{"compound": "KFeCl4", "space_group": "P21/c", "system": "(001) surface, 9.7 Å film", "method": "r2SCAN+rVV10", "conduction band minimum below the vacuum level [eV]": 5.6}
{"compound": "Bi₃Te₂Se₂", "space_group": "C2/m", "method": "GGA-PBEsol", "bulk modulus K [GPa]": 31}
{"compound": "Ba₂IrBiO₆", "space_group": "P1̄", "method": "HSE", "remark": "doubtful", "calculated bandgap energy [eV]": 1.0}
{"compound": "Nb3Co", "space_group": "Pm-3n", "method": "r²SCAN", "calculated density [g/cc]": 8.687, "nearest-neighbor distance averaged over all atoms [Å]": 2.601, "cell length a [Å]": 5.054, "average bond length from Co to its 12 closest atoms [Å]": 2.825}
{"compound": "ThIrBi", "space_group": "F4̄3m", "method": "HSE", "calculated bandgap energy [eV]": 0.0}
{"compound": "HfTa₂Nb₂(112̄0) surface", "space_group": "R3̄m", "system": "11.7 Å film", "method": "r2SCAN+SOC", "electron work function [eV]": 4.6}
{"compound": "Ga2Te5", "space_group": "I4/m", "system": "Ta substituting for Ga, 1 in 8", "method": "HSE", "remark": "doubtful: it includes the strain energy of another functional's geometry", "ΔE_sub [eV]": 2.0}
{"compound": "HfMoSi", "space_group": "P6̄2m", "method": "r²SCAN", "ΔHf [eV/atom]": -0.7}
{"compound": "Pb₄SnSSe₄(100) surface", "space_group": "C2/m", "system": "12.3 Å film", "method": "r²SCAN", "specific surface energy [J m⁻²]": 0.3}
{"compound": "A15 Cr₃Pt", "space_group": "Pm3̄n", "system": "Sn atom occupying a Pt lattice site, 1 in 8", "method": "vdW-DF2", "remark": "doubtful: it includes the strain energy of another functional's geometry", "ΔE_sub [eV]": 1.4}
{"compound": "RuNi₂Ga₃", "space_group": "P4/mmm", "method": "GGA-PBEsol", "lowest q = 0 optical phonon frequency ν_opt (minus sign if imaginary) [cm-1]": 84.84}
{"compound": "Mg₂NiO₃", "space_group": "P3̄m1", "system": "neutral missing O atom (next to 3 Mg and 3 Ni), 54-atom cell", "method": "r²SCAN", "remark": "doubtful", "net spin magnetic moment per cell [μ_B]": 16.07}
{"compound": "Ti₂CO", "space_group": "P4/mmm", "method": "r²SCAN", "density of states within about 0.4 eV of the Fermi energy [states/eV per atom]": 0.447, "Hill-averaged shear modulus GH [GPa]": 172.7, "E_Hill [GPa]": 422.7, "ΔH_mix relative to TiC (Fm3̄m) and TiO (Fm3̄m) [meV per atom]": -130.6, "Voigt-Reuss-Hill Poisson ratio ν_VRH": 0.224, "polycrystalline longitudinal elastic wave velocity vl [km s⁻¹]": 9.670}
{"compound": "WIr₃(001) surface", "space_group": "Pmmn", "system": "9.6 Å film", "method": "r2SCAN+SOC", "density of states within about 0.2 eV of the Fermi energy [states/eV per atom]": 0.897}
{"compound": "Cd₅ZnS₅Te", "space_group": "P3m1", "system": "Ga atom occupying a Cd lattice site (site 1 of 5), 1 in 20", "method": "HSE", "remark": "doubtful: it includes the strain energy of another functional's geometry", "ΔE_sub [eV]": 1.1}
{"compound": "NiAsO2", "space_group": "P1", "system": "neutral O vacancy (site 1 of 4), 32-atom cell, from the pure elements", "method": "GGA-PBEsol", "remark": "not the ground state; doubtful", "formation enthalpy [eV]": 2.4}